adsorbed SiH<sub>3</sub>CH<sub>3</sub> on Si-terminated TaSi<sub>2</sub>(10-12) carrying 7.9 pre-adsorbed Br per nm² (surface cell area 1.53 nm²) was studied in optB88-vdW//rev-vdW-DF2 (remark: the layer has a lower arrangement that the search missed; may include a further rebuilding of the surface; a rough estimate, and no saddle; the path's top lies elsewhere), where its energy for the molecule to squeeze through the adlayer, with the gas-phase molecule as zero equals 1.08 eV.